DFT results

* Cu4PtLa2Ge3 (P-4m2, tetragonal): DFT (r2SCAN) g(E_F) 0.40 per eV per atom
* AlGa6Zn2 (R3, rhombohedral): DFT (r2SCAN) g(E_F) 0.35 per eV per atom
* Ag2MgSr8 (C2/m, monoclinic): DFT (r2SCAN) g(E_F) 0.83 per eV per atom
* YLa (Pmmn, orthorhombic): DFT (r2SCAN) g(E_F) 1.30 per eV per atom
* Y3Mg3CuAgAl (P-6): DFT (r2SCAN) g(E_F) 0.72 per eV per atom
* AuPdHf (Cmmm, orthorhombic): DFT (r2SCAN) g(E_F) 0.25 per eV per atom
* CuCo2 (P-3m1, trigonal): DFT (r2SCAN) g(E_F) 0.51 per eV per atom
* Zr2HfP2 (P4/mbm, tetragonal): DFT (r2SCAN) g(E_F) 0.26 per eV per atom
* RhNiHfSc (F-43m, cubic): DFT (r2SCAN) g(E_F) 0.75 per eV per atom
* Ti2Fe2CoRhGa2 (P-4m2): DFT (r2SCAN) g(E_F) 0.057 per eV per atom
* Al2Pt9Ti (P4/mmm, tetragonal): DFT (r2SCAN) g(E_F) 0.54 per eV per atom
* NiBiSr2O6 (P2_1/c, monoclinic): r²SCAN+U g(E_F) 0.023 per eV per atom
* Co5MgSc2B2 (P4/mbm, tetragonal): DFT (r2SCAN) g(E_F) 0.41 per eV per atom
* Au3BaSi2 (C2/m, monoclinic): DFT (r2SCAN) g(E_F) 0.24 per eV per atom
* PtCo2W (I-4m2, tetragonal): DFT (r2SCAN) g(E_F) 0.53 per eV per atom
* In2IrLaTe (P4/mmm, tetragonal): r²SCAN+rVV10 g(E_F) 0.19 per eV per atom